First-principles data

r²SCAN gives Mn2SiTi (Fm-3m) a net magnetization of 0.5 μB/atom.
r²SCAN gives FeN3Ti2 (P2_1/m) a mean atomic volume of 9 Å^3/atom.
HSE06 predicts that AgBr3Pb3Se4Si (P6_3) has a calculated smallest direct gap of 2.93 eV, a density of 5.94 g/cm3 and an E_compound − E_competing phases of 13 meV atom⁻¹.
HSE06 predicts that Ge2RuS14Sm6 (P3) (remark: 4f levels left out) has a calculated Eg (with SOC) of 2.22 eV.